DFT results

Formula	Space group	Method	Lowest zone-centre optic mode frequency (negative when imaginary) [cm^-1]
GdNbS₄	C2/c	SevenNet-l3i5 (machine-learned potential)	64.11
CoAl8	I4/mmm	HSE12s	104.4
Pb4Cd2Se5Te	P-3m1	DFT-HSE06	24.26
TiCoFe₄	F4̄3m	PET-OMat-S (machine-learned potential)	117.6
Ba₂CaNbSe₆	C2/m	SevenNet-0 (machine-learned potential)	26.26
Sc₃Al₂Ga₂N₇	R3m	MACE-MPA-0 (machine-learned potential)	72.77
FeCo4Ga3	R-3m	MACE-MPA-0 (machine-learned potential)	126.0
Ta₃In₂Te₆	R32	DFT-r2SCAN	25.90